Computed values

LiFeP (P4/nmm) by WC → DOS within ~0.2 eV of E_F 0.507 states/eV per atom
HfWCo(110) (Fmmm), 6.4 Å thick film by BLYP → DOS within ~0.2 eV of E_F 1.073 states/eV per atom
CrWB2(010) (Amm2), 4.5 Å thick film by DFT-PBE (remark: doubtful) → DOS within ~0.2 eV of E_F 0.920 states/eV per atom
ThCr2Si2-type BaRu2As2 by DFT-PBEsol → DOS within ~0.2 eV of E_F 0.370 states/eV per atom
LaFeSi (P4/nmm), (100) surface, 8.1 Å film by revPBE (remark: doubtful) → DOS within ~0.2 eV of E_F 1.199 states/eV per atom
TaWSi4 (Cmmm), (010) surface, 8.0 Å film by DFT-PBEsol → DOS within ~0.2 eV of E_F 0.391 states/eV per atom
MoGeSi(110) (I4mm), 6.9 Å thick film by DFT-PBEsol → DOS within ~0.2 eV of E_F 0.715 states/eV per atom
epsilon-Cu3Sn(100) (Pmmn), 6.4 Å thick film by LDA (VWN) → DOS within ~0.2 eV of E_F 0.367 states/eV per atom